Simulation summary

Within PBEsol, the asymmetric 61.9° grain boundary (1 -5 5)/(-7 -1 1) (Σ17) in CsCl-type ScAl (remark: not checked against measurements; a lower structure may exist; may depend on the cell's size) is found to have a grain boundary energy per unit area of 0.66 J m-2. Within RPBE//rev-vdW-DF2, the CH2 adsorbate on Rh(111) (remark: the same calculation in rev-vdW-DF2 missed its lab check) is found to have a ΔE_form (ref. CH4(g) and H2(g)) of 1.19 eV. Within harmonic transition-state theory on r²SCAN+rVV10//rev-vdW-DF2, the reaction Mo(CH3C(CH2)(CH3)N)* → Mo* + CH3C(CH2)(CH3)N* on Mo/Si-terminated tetragonal MoSi2(110) (remark: the same calculation in rev-vdW-DF2 missed its lab check on barriers; the saddle has no imaginary mode on a rigid slab) is found to have a log10 of the forward rate constant in s⁻¹ at 200 °C of 1.4, a log10 of the forward rate constant in s⁻¹ at 300 °C of 3.4, a log10 of the forward rate constant in s⁻¹ at 400 °C of 4.8 and a log10 of the reverse rate constant in s⁻¹ at 300 °C, per site at unit coverages of 4.4. H3PO4-assisted hydrolysis of the B-O bond in B(OH)F-OSi(OH)3 (a borosilicate glass cluster model) in aqueous solution (plus 3 explicit H2O, etchant conc. 1 M, proceeding associatively on a path other than the lowest found) was studied in ωB97M-V/C-PCM//B3LYP-D4 (remark: this method missed its lab check), where its activation free energy at 25 °C (largest rise from the reactants or any earlier minimum) equals 66.8 kJ mol⁻¹. Within harmonic transition-state theory on rev-vdW-DF2, CNH2* -> CNH* + H* on RhSi(011) with the MnP structure, Si-terminated, in the b < a < c setting (remark: this method missed its lab check on barriers) is found to have a log10 of the forward rate constant in s⁻¹ at 200 °C of 3.9, a log10 of the forward rate constant in s⁻¹ at 300 °C of 5.5, a log10 of the forward rate constant in s⁻¹ at 400 °C of 6.6 and a log10 of the reverse rate constant in s⁻¹ at 300 °C, per site at unit coverages of 4.4. Within PBE0-D3(BJ), the gas-phase reaction WCl5(NH3) → WCl5 + NH3 (remark: this method missed its lab check; spin-orbit coupling is treated only roughly) is found to have a bond strength as the dissociation enthalpy at T = 298 K of 114.2 kJ mol⁻¹ and a ΔrS(298 K, 1 bar) of 133 J/(mol K). Within r²SCAN+rVV10, a C atom (in C2H6Al; bonded to 3 H and Al; one of 2 alike) of reacted AlMe3 (split into C2H6Al (on F and O) and CH3 (on Si)) on amorphous SiO2 bearing 4.1 fluorine atoms per square nanometer (at a coverage of 0.69/nm²) (remark: one small patch, and a learned potential made the glass; the surface is metastable, as it has a lower form; other products may be lower) is found to have a d_C-H of 1.09 Å, a d_C-Al of 1.94 Å and a perpendicular height above the outermost heavy atom of the adsorbate-free substrate of 2.3 Å. Within rev-vdW-DF2, SiHBr3 adsorbed on Mo(110) (remark: some starts fell apart, so it may be short-lived) is found to have a minimum adsorbate–surface Br–Mo distance of 2.76 Å, a longest Br-Si bond length in the adsorbate of 2.30 Å and a Si–H bond distance in the adsorbate of 1.50 Å.